Calculated properties

With PBEsol, we obtain for Li₃NbO₄ (lithium orthoniobate) in Pnma, no. 62 (remark: doubtful) a hole mass (harmonic mean over directions) of 4.214 m_e.